At the transition-state theory on optB88-vdW//r²SCAN+rVV10 level, the reaction O-H* + Ru(EtCp)2 → O-Ru(EtCp)* + EtCpH (Ru(EtCp)2 = bis(ethylcyclopentadienyl)ruthenium) on hydroxylated monoclinic HfO2(-111), with 2.3 terminal OH and 2.3 bridging OH per nm² (1.31 nm² cell, gas at 10 Pa) (remark: r2SCAN+rVV10 missed its lab check on sticking probabilities; an upper limit) shows a log10 of the net rate per site in s⁻¹, ignoring competing reactions (150 °C) of -12.2, a log10 of the net rate per site in s⁻¹, ignoring competing reactions (250 °C) of -8.9, a log10 of the net rate per site in s⁻¹, ignoring competing reactions (350 °C) of -7.0 and a log10 of the net rate per site in s⁻¹, ignoring competing reactions (450 °C) of -5.9.